Computed values

| Compound | Symmetry | Method | Remark | Net moment [μB/atom] |
|---|---|---|---|---|
| LiNdS2 | No. 8 | DFT (r2SCAN) | 4f moments left out | 0.0 |
| Ga2P3O9F3 | P1 | DFT (PBE) | - | 0.0 |
| Mg2Ni3Bi | No. 194 | DFT (r2SCAN) | - | 0.0 |
| Cs2CaGe4 | No. 146 | hybrid DFT (HSE06) | - | 0.0 |